Simulation summary

DFT (r2SCAN) gives RuIr5Ga4 (P4/mmm) a ρλ product along the least favorable axis of 10.8 ×10⁻¹⁶ Ω m².

DFT (r2SCAN) gives BaZn12 (I4/mmm) a ρλ product along the least favorable axis of 21.0 ×10⁻¹⁶ Ω m².